{"compound": "C penetration into Ru(0001)", "system": "1.7 carbon atoms nm⁻², surface to subsurface (depth ≤ 2.15 Å), most stable site in each region", "method": "rev-vdW-DF2", "overall classical barrier height (ZPE excluded) [eV]": 1.62, "zero-point energy (ZPE) contribution to the activation barrier [eV]": 0, "pre-exp. factor (300 °C) [s⁻¹]": 6.5e+12}
{"compound": "hydroxylated α-cristobalite SiO2(101) with 4.9 single silanols per nm²", "system": "reaction O-Ru(EtCp)* + H2O + H2O → O-Ru(OH)* + EtCpH + H2O (co-reactant's ligand exchange; following O-H* + Ru(EtCp)(dmpd) → O-Ru(EtCp)* + Hdmpd; the grafted Ru is bonded to one O and one OH of the surface; dmpd = 2,4-dimethylpentadienyl), 1.63 nm² simulation cell", "method": "ωB97M-V//r2SCAN+rVV10", "remark": "r2SCAN+rVV10 missed its lab check on barriers; a lower path may exist; a spin crossing wasn't calculated; other bonds change too", "E_a,overall incl. desorption (largest energy increase from any state to a later one) [eV]": 4.02}